Simulation summary

Crystal	Symmetry	System	Theory	Remark	Result
the aqueous reaction HOCl + SiH2(GeH3)2 → HCl + SiH2(GeH3)(OGeH3)	-	undissociated molecules at 1 mol/L in pure water, no explicit solvent	ωB97M-V/SMD//B3LYP-D4	checked against only a few measurements	ΔG_rxn at 25 °C -333.4 kJ mol⁻¹; electronic energy difference ΔEel (products minus reactants) -336.7 kJ mol⁻¹
a-Al2O3 slab with 7.2 surface OH per nm²	-	reaction O-H* + Ta(NMe2)5 → O-Ta(NMe2)4* + HNMe2 (Ta(NMe2)5 = pentakis(dimethylamido)tantalum), surface cell area 1.11 nm², p = 10 Pa	transition-state theory on rev-vdW-DF2//r²SCAN+rVV10	this method missed its lab check on sticking probabilities; one patch of a glass that a learned potential made; other bonds change too; the slab has a lower form	log10 kr (reverse reaction, kr in s⁻¹) at 250 °C 5.4; log10 of the reactive sticking probability at 250 °C 0.0
a-SiO2 slab with 4.1 surface OH per nm²	-	reaction [C2H3O2]* + Mo(cht)(CO)3 → [C2H3O2]Mo(cht)(CO)2* + CO (Mo(cht)(CO)3 = tricarbonyl(cycloheptatriene)molybdenum) at a full inhibitor layer of acetic acid (bound by AcOH + OH* → C2H3O2* + H2O; 3.4 per nm²), surface cell area 1.45 nm², p = 10 Pa	transition-state theory on r²SCAN+rVV10	not checked against measurements; one patch of a glass that a learned potential made; the slab has a lower form; with estimated vibrations	Ea for desorption of the gaseous product (Arrhenius, 250 °C) 0.15 eV; log10(ν_des / s⁻¹) of the gaseous product at 250 °C 13.6; log10 of the desorption rate constant of the gaseous product in s⁻¹ at 250 °C 12.1
unfunctionalized Cu2O(111)	-	ordered monolayer of the carboxylic acid C9H18O2 (R-COOH → RCOO* + H*, R = octyl, H* on a surface anion), 3-molecule cell, 4.84 molecules/nm²	r²SCAN+rVV10 on rev-vdW-DF2 geometries	this kind of calculation missed its lab check; such changes were mostly too negative; a non-stoichiometric surface may be more stable; not every molecule is bonded to the surface; protons moved, so the layer isn't quite the equation's product; includes a rearrangement of the surface	work function change upon coating (vacuum level shift, no band bending) -1.57 eV
beta-Si3N4	P63/m	C on N's site, on the N site with 3 Si neighbours at a mean 1.74 Å, net spin 1 μB at charge 0 and 0 μB at charge -1, in a metastable form at charge 0	HSE06	-	acceptor ionization energy (0/-) 1.98 eV; charge-state transition level (0/-) under the CBM 3.79 eV
dissociative electron capture by gaseous GaF2Cl to give GaF2⁻ and atomic chlorine	-	-	ωB97M-V//ωB97X-D3(BJ)	not checked against measurements	minimum energy thermochemically required for the reaction at 0 K 1.16 eV
ZrO2 (polar orthorhombic, No. 29) doped with Ca and W on 6.25% and 6.25% of the cation sites respectively	-	σ = 0, Zr28Ca2W2O64 SQS (one configuration), monodomain, direction 1 = longest axis, direction 3 = +P defined from the fluorite structure	r2SCAN	not checked against measurements	piezoelectric strain constant d33 -2.4 pm/V; piezoelectric strain constant d31 -7.3 pm/V; piezoelectric strain constant d32 -2.9 pm/V; piezoelectric strain constant d15 -5.1 pm/V; piezoelectric strain constant d24 9.3 pm/V; d33,f piezo coefficient of a clamped thin film (c-axis direction) -5.07 pm/V
amorphous SiO2 network averaging 1/6 OH group per Si atom (model stoichiometry Si36O75H6)	-	reaction Si-OH + HCl → Si-Cl + H2O of one molecule with one Si-OH bond, at one 1.62 Å bond picked for a low product, with the attacked Si bonded to 4 O, and the leaving O to 1 H and 1 Si at an angle of 124° to the bond, with the molecule beside it, before it reacts	r²SCAN+rVV10	the glass is a bond-switching model	Bader effective charge of the Si being attacked 3.26 e; atoms-in-molecules (AIM) net charge of the leaving oxygen -1.48 e; partial charge (Bader) on the molecule's Cl -0.38 e; AIM charge on the hydrogen atom being transferred 0.39 e
reaction Al(iPr-amd)(CH3)2* → Al(iPr-amd)(CH3)* + CH3* on Cu(111)	-	iPr-amd: N,N'-diisopropylacetamidinate	optB88-vdW//rev-vdW-DF2	this method puts whole depositions too far uphill	ΔrE for separately adsorbed species 0.07 eV
bare Si0.5Ge0.5(100), with buckled dimers (p(2×2))	-	surface Si atom (bonded to 3 Ge, and to O of the adsorbate; 0.5 Å below the adsorbate-free surface's top heavy atom) beside intact adsorbed hexafluoroacetylacetone (enol), coverage 0.82 per nm²	r²SCAN ΔSCF on r²SCAN+rVV10 geometries	its lab check passed, but had no case like this; one random arrangement of the alloy	Si 2p3/2 XPS peak position on a binding-energy scale zeroed at the adsorbate-free surface's vacuum level and calibrated with one measured line 105.01 eV; binding energy offset of the silicon 2p3/2 photoemission peak from the substrate's own peak 0.80 eV; initial-state component of the Si 2p3/2 binding energy shift with respect to the substrate line 0.53 eV; final-state contribution to the Si 2p3/2 core-level shift relative to the substrate peak 0.27 eV
GaP	-	point defect B(Ga), charge state 0, 1×10²⁰ defects per cm³	PBEsol (partly with r²SCAN force constants) + T-matrix and Boltzmann transport	the same calculation in r2SCAN missed its lab check	κL reduction at 300 K 44 %; Δ(1/κ) at 300 K 8.1 m K/kW
[Hf(C2O4)(OH)4]²⁻ anion in water	-	distorted octahedral, singlet, ligand bound by 2 carboxyl O; ligand, in any protonation state: oxalate	ωB97M-V/SMD//B3LYP-D4 with no outer waters	-	Wiberg bond order, Hf–carboxyl O (minimum) 0.36; largest Wiberg index of the Hf–O bonds to carboxyl donor atoms 0.39; lowest Hf–OH Wiberg bond index 0.69; highest Wiberg bond index (WBI) between Hf and a hydroxide ligand 0.79